amorphous SiO₂ surface with an OH density of 4.1 nm⁻², (cyclopentadienyl)tris(dimethylamido)hafnium adsorbed on a full inhibitor layer of butylphosphonic acid (bound by BuPO3H2 + OH* → PC4H10O3* + H2O; 3.4 per nm²), less one molecule per cell,, in-plane cell area 1.45 nm² | transition-state theory on r²SCAN+rVV10 (remark: not checked against measurements; one patch of a glass that a learned potential made; the slab has a lower form; with estimated vibrations) | Arrhenius activation energy Ea,des for desorption of the intact molecule, T = 250 °C: 0.92 eV | lg(A/s⁻¹) for desorption of the undissociated molecule, T = 250 °C: 19.1 | common logarithm of k_des in s⁻¹ for the molecularly adsorbed species leaving intact at 150 °C: 8.1 | common logarithm of k_des in s⁻¹ for the molecularly adsorbed species leaving intact at 250 °C: 10.3 | common logarithm of k_des in s⁻¹ for the molecularly adsorbed species leaving intact at 350 °C: 11.7
bilayer of α-In2Se3-type Ga2S3 (fourfold side up) on α-In2Se3-type Ga2S3 (fourfold side down) sliding from AbBcA BcAaB to AbBcA CaBbC stacking, registry given bottom first, anions in caps | LDA (remark: not checked against measurements; a change to the β form may be easier than sliding) | sliding barrier (out of AbBcA BcAaB stacking): 20.52 meV per unit cell | sliding barrier per area (out of AbBcA BcAaB stacking): 1.876 meV/Å² | sliding barrier (out of AbBcA CaBbC stacking): 10.48 meV per unit cell
rutile SnO2 (P42/mnm), B on Sn's site, charge -1, B relaxed off the site, like an interstitial beside a vacancy, no free-carrier scattering, 1e20 defects/cm³ | r²SCAN + T-matrix and Boltzmann transport (remark: this method missed its lab check on dopants that give free carriers; the defect's scattering is probably a little low) | mean phonon-defect scattering rate at 1.5 THz (force-constant perturbation only): 4.1 ns⁻¹ | mean phonon-defect scattering rate at 2 THz (force-constant perturbation only): 17 ns⁻¹ | mean phonon-defect scattering rate at 3 THz (force-constant perturbation only): 120 ns⁻¹ | mean phonon-defect scattering rate at 4 THz (force-constant perturbation only): 130 ns⁻¹ | mean phonon-defect scattering rate at 6 THz (force-constant perturbation only): 170 ns⁻¹ | mean phonon-defect scattering rate at 8 THz (force-constant perturbation only): 120 ns⁻¹
amorphous InGaZnO₄, O atom (bonded to 2 In and 2 Zn; 3.80 Å from the defect) at interstitial H (charge +1; as a hydroxyl; nearest metals Ga at 2.6 Å, In at 2.6 Å, Zn at 2.6 Å, Zn at 2.9 Å and Ga at 3.2 Å) | HSE06 on r²SCAN geometries (remark: such values missed their lab check; a learned potential made the glass; includes a lasting rearrangement of the glass) | ¹⁷O quadrupole coupling C_Q (eQV_zz/h): -3.13 MHz
wurtzite aluminium nitride (P6₃mc), nitrogen antisite on the aluminum site (N_Al), charge +1, spin 1/2, about Cs symmetry, nucleus: Al with 4 N at 1.86 to 2.11 Å, 3.12 Å from the atom with the most spin | DD-PBE0 on HSE06 geometries (remark: the sign means little, as η is near 1) | ²⁷Al CQ: 10.9 MHz
a-GaZnO (Ga:Zn = 2:1), Ga atom (bonded to 4 O at 1.82 to 1.87 Å) (the higher in coupling of 2 such), quenched, defect-free, sample ID 1 | r²SCAN with semicore states (remark: such values missed their lab check; a learned potential made the glass) | ⁷¹Ga quadrupolar coupling constant C_Q: 18.8 MHz
wurtzite GaN (P63mc), Ir on Ga's site, net spin 1 μB at charge +1 and 2 μB at charge 0 | DD-r²SCAN | transition level ε(+/0) measured from the VBM: 2.08 eV | transition level ε(+/0) measured down from the CBM: 1.61 eV
Si(100)-(2×1) with one Si–OH and one Si–H on every dimer (same-side OH ordering along the row), reaction O-H* + AlCl3 → O-AlCl2* + HCl (first ligand exchange), A_cell = 1.18 nm² | transition-state theory on rev-vdW-DF2//r²SCAN+rVV10 (remark: r2SCAN+rVV10 missed its lab check on barriers) | lg(k/s⁻¹) for passage over the barrier from the adsorbed state at 100 °C: 1.4 | lg(k/s⁻¹) for passage over the barrier from the adsorbed state at 200 °C: 3.8 | lg(k/s⁻¹) for passage over the barrier from the adsorbed state at 300 °C: 5.3 | lg(k/s⁻¹) for passage over the barrier from the adsorbed state at 400 °C: 6.4
an isolated pair of neutral Cl and Os atoms, lowest electronic state found, relative to the separate atoms | scalar-relativistic Hartree-Fock (remark: not checked against measurements; lacks spin-orbit coupling, which matters here) | interatomic potential at 1 Å: 135.1 eV | interatomic potential at 1.1 Å: 85.64 eV | interatomic potential at 1.2 Å: 54.94 eV | interatomic potential at 1.3 Å: 35.23 eV | interatomic potential at 1.4 Å: 22.09 eV | interatomic potential at 1.5 Å: 13.37 eV
amorphous multicomponent oxide with In, Ga and Zn cations in a mole ratio of 1:2:1, O atom (bonded to 3 In and 1 Ga; 2.96 Å from the defect) at interstitial H (charge -1; as H on metal; nearest metals In at 1.8 Å, Ga at 2.2 Å, Ga at 2.7 Å, Zn at 3.1 Å and In at 3.1 Å) | LAK on r²SCAN geometries (remark: such values missed their lab check; a learned potential made the glass; usually not the lowest form at this charge; the sign means little, as η is near 1) | ¹⁷O quadrupole coupling C_Q (eQV_zz/h): -2.93 MHz
Re(0001) whose terrace holds 1.0 F atoms per nm², etch step *ReF2 + *F → ReF3(g) (the Re is an adatom, and takes F from the terrace), 1.05 nm² slab cell | r²SCAN+rVV10 | Re-F separation at the saddle point (bond formed in the reaction): 2.82 Å | r‡(Re-F), shorter of two cleaved bonds: 3.40 Å | Re–F distance at the saddle point, longer of two bonds broken by the reaction: 3.41 Å | lower-bound estimate of the imaginary harmonic frequency at the transition state: 134 cm⁻¹
β-trisilicon tetranitride (P6₃/m), scandium substitutional on silicon (Sc_Si), total spin moment of 1 μB in the 0 charge state and 0 μB in the -1 charge state | HSE06 + one-dimensional multiphonon theory (remark: from an extrapolated curve; near or past the s-wave limit, so it only shows fast capture; such values missed their lab check badly, and real capture can be far faster) | hole trapping cross-section at 300 K, direct multiphonon mechanism, trap charge -1 before capture: 1.8e-13 cm² | hole trapping cross-section at 150 K, direct multiphonon mechanism, trap charge -1 before capture: 3.8e-13 cm² | hole trapping cross-section at 450 K, direct multiphonon mechanism, trap charge -1 before capture: 1.1e-13 cm² | direct multiphonon rate coefficient for hole capture at T = 300 K into the defect with initial charge q = -1: 2.1e-06 cm³/s | Ea(σp) near 300 K, q = -1 before capture: -0.03 eV